SeS2 in P1 by r2SCAN and r2SCAN+rVV10 -> static dielectric constant 5
CsSnSe3 in P-1 by r2SCAN+rVV10 -> rms displacement along one axis at 0 K (Cs) 0.053 Å, rms displacement along one axis at 0 K (Sn) 0.042 Å, rms displacement along one axis at 0 K (Se) 0.051 Å
ordered Zr0.5Ti0.5O2 in P1 by r2SCAN (remark: signs depend on the cell's orientation) -> piezoelectric stress coefficient (e31) -0.45 C/m², piezoelectric stress coefficient (e32) -0.51 C/m², piezoelectric stress coefficient (e33) -0.18 C/m², piezoelectric stress coefficient (e34) -0.05 C/m², piezoelectric stress coefficient (e35) -0.08 C/m², piezoelectric stress coefficient (e36) 0.35 C/m²
CuV3O8 in P-1, 600 K by r2SCAN -> median free path (heat carriers) 12 nm, median speed (heat carriers) 3.1 km/s, median lifetime (heat carriers) 3.7 ps
LaScF6 in Fm-3m by r2SCAN (remark: without LO-TO splitting) -> highest zone-center phonon frequency 593 cm⁻¹
YbAgBi in P63mc, hole-type charge carriers by r2SCAN + spin-orbit coupling (remark: The undoped crystal's own electrons and holes change the coefficient by 10 μV/K or more up to 10²¹ per cm³ at 300 K, up to 10²¹ at 600 K and up to 10²¹ at 900 K, and the second set's often at heavier doping and lower temperature too. Those values, of which some even have their sign reversed, hang on the overlap, and on giving electrons and holes the same relaxation time. r2SCAN can close a real gap) -> Seebeck coefficient at 300 K (doping 1e+18 per cm³) -58 μV/K, Seebeck coefficient at 300 K (doping 1e+19 per cm³) -58 μV/K, Seebeck coefficient at 300 K (doping 1e+20 per cm³) -59 μV/K, Seebeck coefficient at 300 K (doping 1e+21 per cm³) -70 μV/K
pyrite-type ZnSe2 by r2SCAN -> mean on site force constant (Zn) 47 N/m, mean on site force constant (Se) 123 N/m
ZrSnSeS3 in Pmn21, 300 K by r2SCAN+rVV10 -> lattice thermal conductivity within one 100 nm grain (a) 3.5 W/(m K), lattice thermal conductivity within one 100 nm grain (b) 2.0 W/(m K), lattice thermal conductivity within one 100 nm grain (c) 0.56 W/(m K)
Au3AsS3 in R3c by r2SCAN -> largest shear thickness coupling k2 1.5 %, largest clamped film e31f 0.11 C/m², largest harvesting figure 0.14 GPa
SrCa2S3 in P-3m1 by r2SCAN -> highest phonon frequency 333 cm-1, highest longitudinal phonon frequency at gamma 333 cm-1, mean phonon frequency 186 cm-1, Debye temperature of the mean phonon frequency 357 K, widest phonon gap 0 cm-1, zero point energy 34.6 meV/atom
BaSb2F12 in P-1 by r2SCAN+rVV10 -> rms displacement along one axis at 298 K (Ba) 0.111 Å, rms displacement along one axis at 298 K (Sb) 0.101 Å, rms displacement along one axis at 298 K (F) 0.136 Å
AgGeO(AsO4) in C2/c, at 600 K by r2SCAN -> lattice thermal conductivity within one 100 nm grain (a) 1.8 W/(m K), lattice thermal conductivity within one 100 nm grain (b) 1.7 W/(m K), lattice thermal conductivity within one 100 nm grain (c) 2.0 W/(m K)
Ni3Pt in I4/mmm by r2SCAN (remark: without LO-TO splitting) -> highest zone-center phonon frequency 261 cm⁻¹
Cs2CaH4 in I4/mmm by r2SCAN -> volume 23 Å³ per atom
CaLa2B10O19 in C2 by r2SCAN -> calculated least direct gap 5.39 eV [measured: band gap = 8.3 eV]
CaLu2S4 in Pnma by HSE06 -> electronic permittivity 5.39, refractive index 2.32, birefringence 0.103, reflectance below the gap 0.158, electronic polarisability 22.4 Å³ per formula unit